Simulation summary

Q: What does HSE06-D3(BJ)//r2SCAN+rVV10 give for the reaction O-GeCl3* + NH3 → O-GeCl2(NH2)* + HCl (co-reactant's ligand exchange; following O-H* + GeCl4 → O-GeCl3* + HCl; the grafted Ge is bonded to one O of the surface) on α-cristobalite SiO2(101) slab with 4.9 single Si–OH groups per square nanometer of surface (periodic cell with a 1.63 nm² cross section)?
A: The vacuum-referenced LUMO level of the slab after the step and desorption of any gaseous product is -1.90 eV.

Q: What does HSE06-D3(BJ)//r2SCAN+rVV10 give for the reaction Zn(C2H5)2(g) + H* → ZnC2H5* + C2H6(g) (exchange with a surface group; the molecule's C atom bonds to the surface group's H atom, and the rest of the molecule stays on the surface) at a surface P atom on H-covered In0.5Ga0.5P(001)-2×2 (one H on each dimer, 1.28 nm² cell) (remark: its k-points omit Γ, so the gap may be too wide; one random arrangement of the alloy)?
A: The vacuum-referenced LUMO level of the slab after the step and desorption of any gaseous product is -2.92 eV.

Q: What does r2SCAN+rVV10 give for the etch step (*Si)3Si(OH) + HF(g) + HF(g) → (*Si)3SiF + HF(g) + H2O(g) (HF replacing OH, with a second HF as the proton's relay) on OH-Si(111) (every atop Si site bearing one OH) (periodic slab with a lateral area of 1.15 nm²) (remark: its k-points omit Γ, so the gap may be too wide)?
A: The E_LUMO − E_vac of the slab (after the step, any gaseous product desorbed) is -3.46 eV.